Computed values

| Compound | Symmetry | Case | Method | Remark | Result |
|---|---|---|---|---|---|
| MgYAlPb2 | P3m1 | - | GGA-PBEsol | - | average volume per atom 27 Å³ per atom |
| triclinic WMo2 | #2 | +3% biaxial (010) strain at constant perpendicular cell length | r²SCAN | - | average nearest-neighbor distance ⟨dNN⟩ 2.739 angstrom; minimum distance from Mo to its nearest neighbors 2.737 angstrom; longest Mo–neighbour distance in the first coordination sphere 2.823 angstrom |
| tetragonal Y3GaAlN5 | #107 | - | r²SCAN | - | mh* (harmonic average over directions) 0.429 m_e |
| MgRuGe2O6 | C2/m | - | MACE-MPA-0 (machine-learned potential) | - | Voigt–Reuss–Hill shear modulus 32.95 GPa; aggregate Young's modulus Y (VRH) 88.10 GPa; Poisson's ratio (Voigt–Reuss–Hill average) 0.337; longitudinal sound velocity vl (polycrystalline) 4.976 km s⁻¹; transverse acoustic velocity vT in polycrystalline form 2.468 km s⁻¹; θD from elastic constants 368.0 K |
| InAl2GaAs2Sb2 | Pm | -0.75% biaxial strain in the (010) plane | r²SCAN | - | energy relative to the unstrained structure 1.210 meV per atom; mean biaxial stress (tension positive) -0.949 GPa |
| orthorhombic VW3CN3 | #25 | - | LDA | - | formation energy per atom -0.8 eV atom⁻¹ |
| monoclinic Cu5Sb | #12 | - | GGA-PBEsol | without LO-TO splitting | top zone-centre optical mode 228 cm^-1 |
| tetragonal CsMg4PAs2 | #123 | -1% biaxial strain parallel to (100) | r²SCAN | - | average volume per atom 26 Å³ per atom |
| monoclinic BaPdTe2O6 | #15 | - | MACE-MPA-0 (machine-learned potential) | - | lowest optical-branch frequency at the BZ center (negative for an imaginary mode) 37.33 cm^-1 |
| tetragonal GaAl4N2Sb3 | #119 | - | r²SCAN | - | mass density 4.874 g/cm³; average nearest-neighbor distance ⟨dNN⟩ 2.227 angstrom; a-axis lattice constant 3.666 angstrom; cell length c 28.94 angstrom; mean distance d_avg of the 4 nearest atoms from the Sb site 2.643 angstrom |
| tetragonal Ga2BP3 | #119 | lattice parameters set to Al2BP3 values | LDA | - | average electron effective mass 0.32 m_e |
| trigonal CaAg2Te2 | #164 | lattice parameters set to SrAg2Te2 values | MS2 | - | theoretical electronic band gap 1.1 eV |